Calculations on fluorine interstitial defect in amorphous In-Ga-Zn oxide of metal composition In:Ga:Zn = 4:1:1 (charge -1, as a fluoride ion, with F bonded to Zn at 2.02 Å, Zn at 2.14 Å, In at 2.26 Å) with r2SCAN meta-GGA (remark: a learned potential made the glass) yield a largest harmonic vibrational wavenumber with only the defect atoms free to move of 365 cm⁻¹ and a q_Bader of that F of -0.80 e.

Calculations on Cl_i in low-density a-InGaZnO4 (ρ = 5.24 g/cm³) (charge -1, as a chloride ion, with Cl bonded to Zn at 2.39 Å, In at 2.79 Å) with r2SCAN meta-GGA (remark: a learned potential made the glass) yield a largest harmonic vibrational wavenumber with only the defect atoms free to move of 223 cm⁻¹ and a q_Bader of that Cl of -0.69 e.